DFT results

| formula | case | theory | remark | work function [eV] |
|---|---|---|---|---|
| CuBi | nanosheet | HSE06 hybrid DFT | doubtful | 3.97 |